PBEsol on HSE06 geometries gives a substitutional fluorine impurity at the oxygen site neighboring a substitutional germanium impurity at the zirconium site in monoclinic ZrO2 (charge 0, spin 1/2, on the O site with 3 Zr at a mean 2.09 Å, about C1 symmetry, nucleus: Zr with 7 O at 2.06 to 2.28 Å, 3.74 Å from the atom with the most spin) (remark: this charge is never the stable one) a quadrupole interaction constant eQV_zz/h for zirconium-91 of -20.6 MHz and a Voronoi atomic spin population ρ of 0.006 electrons.
r2SCAN+rVV10//rev-vdW-DF2 predicts that SiCl3* → SiCl2* + Cl* on Si-terminated HfSi(210) (b < c < a) (remark: not checked against measurements) has a reaction energy with each species adsorbed separately of -0.30 eV.
PBE0-D3(BJ)//ωB97X-D3(BJ) gives the vapor-phase protolysis RhCp(CO)2 + PH3 → Rh(PH2)(CO)2 + C5H6 (remark: the same calculation in ωB97M-V missed its lab check on transition metals' reaction enthalpies) an enthalpy of reaction at 298 K of 132.0 kJ mol⁻¹.
ωB97X-V predicts that the gas-phase abstraction Ni(dmap)2 + CH3 → Ni(CH3N(CH3)CHCH(CH3)O)(dmap) + CH4 (dmap: 1-dimethylamino-2-propoxide) (remark: spin-contaminated) has a charge on Ni in the first product from Hirshfeld population analysis of 0.25 e.
G0W0@ωB97X-D3(BJ)//ωB97X-D3(BJ) gives gaseous Rh(dmae)2 (name: bis(2-dimethylaminoethoxo)rhodium) (remark: not checked against measurements) an electron binding energy of occupied level 1, numbered downward from the highest with degenerate levels taken together of 6.8 eV, an electron binding energy of occupied level 2, numbered downward from the highest with degenerate levels taken together of 7.0 eV, an electron binding energy of occupied level 3, numbered downward from the highest with degenerate levels taken together of 7.1 eV, an electron binding energy of occupied level 4, numbered downward from the highest with degenerate levels taken together of 7.4 eV, an electron binding energy of occupied level 5, numbered downward from the highest with degenerate levels taken together of 7.8 eV and an electron binding energy of occupied level 6, numbered downward from the highest with degenerate levels taken together of 8.4 eV.
RPBE//rev-vdW-DF2 gives NH3 on the (0001) surface of ruthenium precovered with 13.8 oxygen atoms per nm² (1.02 nm² surface supercell) (remark: the same calculation in rev-vdW-DF2 missed its lab check on clean surfaces) a binding energy to the surface (negative if bound) of 0.14 eV and a coverage-induced change in adsorption energy from the clean surface (positive if weaker) of 0.79 eV.
r2SCAN on HSE06 geometries predicts that C on Si's site next to O on C's site in 3C-SiC [F-43m] (3C polytype, charge +1, spin 1/2, about C3v symmetry, nucleus: Si with 4 C at 1.87 to 1.94 Å, 3.05 Å from the atom with the most spin, mean of 6 alike) (remark: the isotropic part lacks core polarization) has a ²⁹Si Fermi contact term of -15.2 MHz and a ²⁹Si dipolar hyperfine coupling T (A∥ = a_iso + 2T) of -2.13 MHz.
optB88-vdW on rev-vdW-DF2 geometries predicts that an ordered monolayer of the phosphonic acid C6H6F9O3P (R-PO(OH)2 → RPO3H* + ½ H2, R = 1H,1H,2H,2H-perfluorohexyl) on bare Ag(111) substrate (remark: not checked against measurements; a small difference, which magnifies errors) has a differential reaction energy per molecule from 2.32 to 2.78 molecules/nm² (negative = favorable) of -1.9 eV and a differential reaction energy per molecule from 2.78 to 3.47 molecules/nm² (negative = favorable) of -2.0 eV.
r2SCAN+rVV10 predicts that a Si DB backed by three Si atoms near the Si(001)/Al2O3 interface (0.5 Å into the Si from interface 2, the lower (001) face of Si against Al2O3, total charge 0, reaction: among the atoms of Si-Cl + H2O, a step that breaks Si-Cl, Al-O and O-H and forms Si-O, Al-Cl and O-H) (remark: one path at one site in one model; not checked against measurements) has an EIS − [E(neutral passivated site) + E(H2O, gas)] of -0.09 eV.
r2SCAN on r2SCAN+rVV10 geometries predicts that a surface Pd atom (bonded to 9 Pd, and to Cl of the adsorbate; level with the adsorbate-free surface's top heavy atom; one of 6 alike) beside reacted Cl2 (split into 2 × Cl (on Pd)) on adsorbate-free Pd(111) (θ = 0.95 nm⁻²) (remark: other products may be lower) has a Pd Bader charge (ground state) of 0.09 e, a net Bader charge of the core-ionized palladium atom, core-hole charge included of 0.25 e and a peak-to-peak variation of the initial-state palladium 3d5/2 shift among like atoms of 0.11 eV.
DFT-HSE06 predicts that a substitutional yttrium impurity at the hafnium site in ordered Hf0.5Zr0.5O2 [Pc] (polar orthorhombic phase, Hf and Zr in alternate (001) planes, charge 0, spin 1/2, about C1 symmetry, nucleus: Hf with 7 O at 2.09 to 2.21 Å, 2.13 Å from the atom with the most spin) (remark: a lower, rearranged state exists; the defect's images may have set the spin's place; the isotropic part lacks core polarization) has a Hf-177 isotropic HFCC of -17.3 MHz and a ¹⁷⁷Hf anisotropic hyperfine parameter b (A∥ = a + 2b) of -0.58 MHz.
RPBE on rescaled r2SCAN geometries gives a self-supporting film (orientation (100), thickness 1.28 nm) of NiSi [Pnma] (20 atomic layers, Si termination top and bottom, bulk-truncated d12(Si–Ni) = 0.87 Å, ordered N adatoms (5.4 nm⁻²) on the top face only) (remark: partly reconstructed from the ideal cut; functionals differ widely on its moments) a maximum atomic magnetic moment of 0.00 μB.
DFT-r2SCAN gives Be on B's site at the perfect screw dislocation in BN [F-43m] (Burgers vector 1/2⟨110⟩, line along ⟨110⟩, lowest core structure found, one defect per 10.2 Å of line) (remark: this method missed its lab check in Si) a dislocation binding energy for a Fermi level 1.66 eV above the valence band maximum, positive if attractive of 0.71 eV and a dislocation binding energy for a Fermi level 3.68 eV above the valence band maximum, positive if attractive of 0.71 eV.
DFT-r2SCAN gives Ta_i migration in V2N [P-31m] (remark: not checked against measurements; a lower path may be missing) an Em in the (001) plane of 1.81 eV, an upper bound on the migration barrier for three-dimensional diffusion of 2.74 eV, a formation energy of the highest transition state for Ta migration, referenced to bulk Ta of 7.47 eV and a diffusion barrier between interstitial sites, excluding paths that rest on a host atom's site of 2.59 eV.
PBE0-D3(BJ)//ωB97X-D3(BJ) gives an intermediate in the gas-phase exchange of ligands between IrH3F3 and SiH4 to give IrH4F2 and SiH3F (quartet, whose only reacting bonds are the old Ir-F and the new Si-F) (remark: not checked against measurements; a species has a lower, rearranged form; strong spin-orbit coupling is left out; a species is a high-lying quartet, not what would really form) an enthalpy at 298 K with respect to the infinitely separated reactants of -56.3 kJ mol⁻¹.
DFT-r2SCAN gives Re on Si's site in TaSi2 [P6222] (rich limits set by the pure elements or spontaneous vacancies, ignoring other compounds) (remark: not checked against measurements) a defect formation energy of dissolved Re, Ta-rich chemical potentials, bulk Re reference of 1.66 eV and a defect formation energy of dissolved Re, Si-rich chemical potentials, bulk Re reference of 2.35 eV.